First-principles data

With NEVPT2, we obtain for calcite-type aluminium orthoborate an energy of Cr³⁺'s ⁴T2 band of 2.23 eV and an energy of Cr³⁺'s ⁴T1(F) band of 3.28 eV.

Calculations on NaScMo2O8 (#15) with NEVPT2 yield an energy of Cr³⁺'s ⁴T2 band of 1.98 eV and an energy of Cr³⁺'s ⁴T1(F) band of 2.99 eV.

With NEVPT2, we obtain for ScGeSbO6 (P42nm) an energy of Cr³⁺'s ⁴T2 band of 2.05 eV and an energy of Cr³⁺'s ⁴T1(F) band of 3.06 eV.

With NEVPT2, we obtain for Al4B6O15 (#146) an energy of Cr³⁺'s ⁴T2 band of 2.31 eV and an energy of Cr³⁺'s ⁴T1(F) band of 3.35 eV.

Calculations on KAlMo2O8 (potassium aluminium molybdate) (#164) with NEVPT2 yield an energy of Cr³⁺'s ⁴T2 band of 2.07 eV and an energy of Cr³⁺'s ⁴T1(F) band of 3.09 eV.

Calculations on Na3ScBr6 (#163) (ion: Cr3+, site: Sc) with NEVPT2 yield an energy of Cr³⁺'s ⁴T2 band of 1.78 eV and an energy of Cr³⁺'s ⁴T1(F) band of 2.71 eV.

Calculations on In2Ge3Te3O18 (#165) with NEVPT2 yield an energy of Cr³⁺'s ⁴T2 band of 1.41 eV and an energy of Cr³⁺'s ⁴T1(F) band of 2.27 eV.